A Zn atom (bonded to 3 O; 3.64 Å from the defect) at interstitial H (charge -1; as H on metal; nearest metals Ga at 1.7 Å, Ga at 1.8 Å, Ga at 3.2 Å, Ga at 3.3 Å and Ga at 3.6 Å) in amorphous Ga-Zn oxide (Ga:Zn = 2:1) was studied in LAK on r2SCAN geometries (remark: such values missed their lab check; a learned potential made the glass; usually not the lowest form at this charge; includes a lasting rearrangement of the glass), where its nuclear quadrupole coupling constant C_Q of ⁶⁷Zn equals 57.0 MHz. surface decomposition of SiBrI* to SiI* + Br* on the Si termination of tetragonal-phase MoSi2(112) was studied in optB88-vdW//rev-vdW-DF2 (remark: not checked against measurements; the surface itself rearranges), where its reaction energy with each species adsorbed separately equals -0.24 eV. Within HSE06 on r2SCAN geometries, an O atom (bonded to 1 In, 1 Ga and 1 Zn; 2.31 Å from the defect) at an O vacancy (charge +2; the missing O was bonded to 2 Ga and 2 Zn; nearest metals Zn at 1.8 Å, Zn at 2.5 Å, Ga at 2.5 Å, Ga at 2.6 Å and Zn at 3.5 Å) in a-InGaZnO4 (low density, 5.24 g/cc) (remark: such values missed their lab check; a learned potential made the glass; includes a lasting rearrangement of the glass) is found to have a ¹⁷O quadrupole coupling C_Q (eQV_zz/h) of 6.28 MHz. Within transition-state theory on RPBE with PBEsol's prefactor, a single Ru adatom at an A step (with a square microfacet), with Bi in every third site of its edge, of Ru(0001) (remark: the same calculation in r2SCAN+rVV10 missed its lab check on barriers; the adatom is metastable, as it's lower once it enters or rearranges the surface; functionals disagree on its spin; the added element's arrangement is assumed) is found to have a rate constant k(25 °C) per path for descent of the step by hopping of 0.23 s⁻¹, a rate constant k(100 °C) per path for descent of the step by hopping of 100 s⁻¹, a rate constant k(250 °C) per path for descent of the step by hopping of 110000 s⁻¹ and a rate constant k(400 °C) per path for descent of the step by hopping of 5.4e+06 s⁻¹. Tl5Y3 [No. 63] (lattice constants ordered as b < a < c) was studied in DFT-r2SCAN, where its a-axis lattice constant equals 10.029 Å, its unit-cell parameter b equals 8.129 Å and its c equals 10.472 Å. Within PW6B95-D3(BJ)//ωB97X-D3(BJ), the reaction of SiHCl3 with SiH4 to form SiH3SiHCl2 and HCl in the gas phase (remark: not checked against measurements) is found to have an activation enthalpy at 298 K relative to the separated reactants on the singlet surface of 238.9 kJ mol⁻¹. Within B2GP-PLYP-D3(BJ)//ωB97X-D3(BJ), the gas-phase dissociation Si(NMe2)(OH) → Si(OH) + NMe2 (remark: not checked against measurements) is found to have a bond dissociation energy D_0 of 4.01 eV. A Ti-for-Zr substitution (Ti_Zr) in m-ZrO2 (charge +1, spin 1/2, about C1 symmetry, nucleus: O with 3 Zr at 2.03 to 2.21 Å, 2.78 Å from the atom with the most spin) was studied in r2SCAN on HSE06 geometries (remark: a lower, rearranged state exists; in a test radical the isotropic part was over 25% off the all-electron value), where its a_iso(¹⁷O) equals -8.97 MHz and its anisotropic ¹⁷O hyperfine coupling constant b (A∥ = a + 2b) equals -8.38 MHz. Within DFT-r2SCAN, an O atom (bonded to 3 Ga; 2.67 Å from the defect) at an O vacancy holding one H (charge +1; as H on metal; the missing O was bonded to 3 Ga; nearest metals Ga at 2.0 Å, Ga at 2.2 Å, Ga at 2.7 Å, Ga at 3.0 Å and Ga at 3.3 Å) in amorphous In-Ga-O with In:Ga = 1:5 (remark: such values missed their lab check; a learned potential made the glass; includes a lasting rearrangement of the glass) is found to have a ¹⁷O quadrupole coupling C_Q (eQV_zz/h) of 4.92 MHz and a ηQ of 0.58. AlN constrained to the flat-layered hexagonal structure with B (25% of total cations) progressively filling consecutive cation layers stacked along [0001] (Al36B12N48 cell at its equilibrium lattice parameters) was studied in DFT-r2SCAN (remark: not checked against measurements), where its unit-cell parameter a equals 3.269 Å and its lattice parameter c equals 4.096 Å. Si-substituted GaAs (F-43m, 3.12% Si occupancy on the Ga site, 6.9×10²⁰ cm⁻³) (periodic dopants in the neutral charge state, lattice vectors of the r2SCAN-relaxed undoped host, spin-orbit effects omitted) was studied in HSE06 on r2SCAN geometries (remark: not checked against measurements), where its scattering potential of the dopant for conduction electrons (product of cell volume and r.m.s. matrix element, wave vector change 0.96 Å⁻¹, 0.42 eV from the band edge) equals 82 eV Å³. Within DFT-r2SCAN, an O atom (bonded to 2 In and 2 Zn; 2.70 Å from the defect) (the higher in shift of 2 such) at an O vacancy holding one H (charge -1; as H on metal; the missing O was bonded to 3 In and 1 Zn; nearest metals In at 1.7 Å, In at 2.3 Å, In at 2.5 Å, In at 2.5 Å and Zn at 3.5 Å) in amorphous In-Zn oxide (In:Zn = 1:1) (remark: not checked against measurements; a learned potential made the glass; it may ionize in a larger cell; metals trap two of the electrons, and in HSE06 such forms are almost never as stable as charge +1; without the cell's charged background, about 0.2 eV higher per unit of positive charge; with the core hole its sign may differ) is found to have an O 1s BE shift (initial state only) vs. mean O BE of the defect-free film of 0.02 eV and an O 1s binding energy shift without final-state effects, relative to the same atom in the absence of the defect of -0.08 eV. rutile TiO2 with 1 Mg for Ti and 1 O vacancy in 8 formula units (lowest arrangement found, stress-free, space group Cm, the ideal rutile cell's axes a ≤ b) was studied in PBEsol on r2SCAN+rVV10 geometries (remark: this method missed its lab check), where its a-axis high-frequency permittivity ε∞ equals 6.05, its relative permittivity at optical frequencies for E ∥ b equals 6.05 and its ε∞ along c equals 6.85. An O atom (in C2H5O3Zn; bonded to C and O) of the adsorbed product of the step O-ZnEt* + O3 → O-Zn(OOOEt)* (earlier: ZnEt2 binds at O-H and loses Et as C2H6) on hydroxylated wurtzite ZnO(0001), with 5.6 bridging OH per nm² (coverage 0.92 per nm²) was studied in r2SCAN ΔSCF on r2SCAN+rVV10 geometries (remark: its lab check passed, but had no case like this; the slab has an unscreened polarization field; the slab's own field lowers the top's lines by roughly 0.2 eV against the substrate's; the product may have lower forms; less sure, as electrons probably drifted into a level that the hole pulls down), where its O 1s core ionization energy (relative to the vacuum level of the surface with no adsorbate, calibrated using one experimental peak) equals 536.37 eV and its O 1s binding energy shift relative to the substrate peak equals 3.09 eV. Within RPBE//rev-vdW-DF2, SiCl2* on Rh(211) (remark: the same calculation in rev-vdW-DF2 missed its lab check; some starts fell apart, so it may be short-lived) is found to have an adsorbate binding energy (negative = attractive) of -2.81 eV and a formation energy (gas-phase references: HCl, SiH4, H2) of -2.89 eV. Within rev-vdW-DF2//r2SCAN+rVV10, the ligand transfer O* + SF4 → O-SF3* + F*, which hands F to a top Ga atom (originally bonded to 3 O) on clean β-Ga2O3(010) surface (cell area 1.37 nm²) (remark: not checked against measurements; the surface is metastable, as it has a lower form) is found to have an E(product) − E(separated reactants) of -1.94 eV. Within HSE06-D3(BJ)//r2SCAN+rVV10, the reaction Al(CH3)3(g) → Al(CH3)2* + CH3* (dissociative adsorption) at two bonded surface atoms (bare Si and bare Si) on otherwise H-terminated Si(110) (surface supercell of 1.25 nm²) (remark: r2SCAN+rVV10 missed its lab check on barriers; a barrierless path may exist; the saddle may be that of another motion) is found to have an activation energy from the adsorbed state of 0.00 eV, a saddle-point energy relative to the separated reactants of -0.90 eV and a reverse activation barrier Ea(rev) of 1.91 eV. Within rev-vdW-DF2, SiF3CH3(ads) on TiSi2(021) (C49 structure, Si termination, a < c < b) (remark: this method missed its lab check) is found to have an adsorbate binding energy (negative = attractive) of -0.28 eV and a formation energy ΔEf with respect to gaseous CH4, SiH4, HF and H2 of -4.15 eV. the Σ = 5 (310) symmetric tilt boundary about [001] in fcc copper decorated with substitutional tellurium (1 Te per 0.20 nm² of GB, tension ⊥ GB, 0 K, fixed lateral cell, 40-site bicrystal, min. lateral size 3.6 Å, GB–GB distance 12 Å) was studied in DFT-r2SCAN (remark: not checked against measurements), where its change in peak tensile stress relative to the pristine grain boundary equals -41.7 %. Within ωB97M-V/SMD//B3LYP-D4, H2O2-induced Ge–Ge bond oxidation in a Ge(GeH3)3-GeH3 cluster modeling elemental Ge under aqueous conditions (concerted oxidation with 3 additional explicit waters, etchant concentration 1 mol L⁻¹) (remark: this method missed its lab check; B3LYP-D4 and ωB97M-V disagree, so the saddle may be misplaced; probably too high, as this functional overestimates saddles with a long O-O bond; ωB97M-V's barriers for Ge and SiGe are far above those from measured etch rates) is found to have an activation free energy at 25 °C (largest rise from the reactants or any earlier minimum) of 180.3 kJ mol⁻¹, a log10 of the Eyring rate constant per bond (s⁻¹) at 25 °C and 1 M etchant of -18.8 and a log10 of the bimolecular Eyring rate constant per bond (L mol⁻¹ s⁻¹, 25 °C, dilute limit) of -18.8. SiO2 [No. 152] (α-quartz structure, uniaxial tension along [2-1-13], all other stress components relaxed) was studied in DFT-r2SCAN (remark: the indices depend on the axes' setting, which may be turned 180° about c from the usual one), where its true axial stress σt under 1% tensile strain equals 1.02 GPa, its true axial stress σt under 2.5% tensile strain equals 2.55 GPa, its true axial stress σt under 5% tensile strain equals 4.70 GPa, its true axial stress σt under 6.2% tensile strain equals 5.46 GPa, its true axial stress σt under 6.6% tensile strain equals 5.53 GPa and its true axial stress σt under 6.9% tensile strain equals 5.64 GPa. Within PBE0-D3(BJ), the gas-phase reaction Sn(tBu)Cl3 → SnCl3 + tBu is found to have a DH_298 (bond dissociation enthalpy) of 240.8 kJ mol⁻¹ and an entropy change of the reaction at 298 K and 1 bar of 204 J/(mol K). Within r2SCAN + T-matrix and Boltzmann transport, a Si-for-Hf substitution (Si_Hf) in baddeleyite-type HfO2 (RTA at T = 300 K, 1×10²⁰ cm⁻³ neutral defects, Si displaced from the lattice site after relaxation) (remark: this method missed its lab check; the host's anharmonic force constants fit less well than usual) is found to have an upper cutoff frequency for 50% of the cumulative phonon thermal conductivity of 2.0 THz and a MFP below which phonons contribute 50% of the lattice thermal conductivity of 33 nm. The reaction C5H14NSi* + NH3 → SiMe3(NMe2) + NH2* at a full inhibitor layer of (dimethylamino)trimethylsilane (bound by SiMe3(NMe2) → SiC5H14N* + ½ H2; 2.0 per nm²) on bare W(110) (1.48 nm² cell, gas at 10 Pa) was studied in transition-state theory on rev-vdW-DF2//r2SCAN+rVV10 (remark: r2SCAN+rVV10 missed its lab check on layers' densities and losses), where its log10 of the backward rate constant (s⁻¹) at 250 °C equals -2.4, its EA (Arrhenius) for volatile product desorption at 250 °C equals 0.69 eV, its log10 of the first-order rate constant for desorption of the gaseous product in s⁻¹ at 250 °C equals 12.1 and its log10 of the reactive uptake coefficient at 250 °C equals -11.6. Within HISS, a Re-for-Ga substitution (Re_Ga) in GaN (net spin moment: 1 μB for charge +3, 2 μB for charge +2) (remark: such values missed their lab check) is found to have a full width at half maximum of the emission band at 0 K for electron capture at charge +3 of 0.48 eV. an extra Mo atom in amorphous GeO2 (charge +1, mean over cells) was studied in DFT-r2SCAN (remark: not checked against measurements; a learned potential made the glass; charge or spin leaves the guest in some cells; a lower path may be missing), where its diffusion barrier for 10 Å of travel starting at the global-minimum site equals 4.88 eV. Within r2SCAN + T-matrix and Boltzmann transport, interstitial H in bixbyite In2O3 [Ia-3] (charge +1, no free-carrier scattering) (remark: this method missed its lab check on dopants that give free carriers; the defect's scattering is probably a little low) is found to have a n_defect for a 10% reduction in κL at 300 K of 2.3e+20 per cm³. Within rev-vdW-DF2 with HSE06 band edges, a Te-for-P substitution (Te_P) in InP (each chemical potential set to the energy per atom of the pure element) (remark: not checked against measurements) is found to have a defect formation energy E^f for a mid-gap Fermi level of 0.13 eV and a lowest-formation-energy charge state at midgap of 1 e. Within HISS, B on Si's site next to a vacancy of Si in 4H-SiC [P63mc] (on the hexagonal site of Si and the hexagonal site of Si, net spin 1 μB at charge 0 and 0 μB at charge -1) (remark: the same atoms are lower as another defect; may be a broken-symmetry spin state; the spin is unsure; such values missed their lab check) is found to have a relaxation energy in charge state 0, from the equilibrium geometry of charge state -1 of 0.55 eV, a Huang–Rhys factor in charge state 0, starting from the geometry of charge state -1 of 13, an effective phonon energy at charge 0, 0/-1 configuration coordinate of 37 meV, a relaxation energy in charge state -1, from the equilibrium geometry of charge state 0 of 0.92 eV, a Huang–Rhys factor in charge state -1, starting from the geometry of charge state 0 of 15 and an effective phonon energy at charge -1, 0/-1 configuration coordinate of 60 meV. Vacancy-trapped hydrogen in Ta [No. 229] (H coordinated by 5 Ta) was studied in r2SCAN+rVV10 on rescaled r2SCAN geometries, where its binding energy of interstitial hydrogen to the vacancy excluding ZPE (positive for attraction) equals 0.30 eV and its H–vacancy binding energy (relative to interstitial H, positive for attraction, with r2SCAN ZPE correction) equals 0.39 eV. a fully strained (unrelaxed in-plane) epitaxial Re layer on Ir(100) (θ = 3 ML) was studied in r2SCAN+rVV10, where its surface work function equals 4.81 eV, its shortest adlayer–Ir(substrate) interatomic distance, first adlayer equals 2.69 Å, its Bader charge q per atom, first atomic layer equals 0.30 e, its magnitude of the Hirshfeld spin population N↑ − N↓ per atom in the top layer equals 0.00 μB and its surface d-band center vs. EF, top layer equals -0.77 eV. Within ωB97M-V//ωB97X-D3(BJ), the gas-phase conversion of WOCl4 to WO(NH2NH)Cl3 via protonolysis by N2H4 with release of HCl (remark: this method missed its lab check on transition metals' reaction enthalpies) is found to have an enthalpy of reaction at 298 K of -35.2 kJ mol⁻¹, a free enthalpy of reaction ΔrG at 100 °C and 1 bar of -27.0 kJ mol⁻¹, a free enthalpy of reaction ΔrG at 200 °C and 1 bar of -25.1 kJ mol⁻¹, a free enthalpy of reaction ΔrG at 300 °C and 1 bar of -23.5 kJ mol⁻¹ and a free enthalpy of reaction ΔrG at 400 °C and 1 bar of -22.0 kJ mol⁻¹.